2H-WSe₂ [No. 194], ε_[1-100] = +0.8%, uniaxial | PBE+D3(BJ) | strain-induced change in total energy: 0.685 meV per atom | σ (uniaxial, tension positive): 1.516 GPa